DFT results

Na2SiP2 (Ibam), (211) surface / r²SCAN / surface energy 0.44 J/m2
La2C2F (001) surface (C2/m) / r²SCAN / surface energy 0.48 J/m2
tristrontium aluminate (01-12) surface (R-3) / r2SCAN+rVV10 / surface energy 1.32 J/m2
CuPd6Sb (112) surface (C2/m) / r²SCAN / surface energy 1.31 J/m2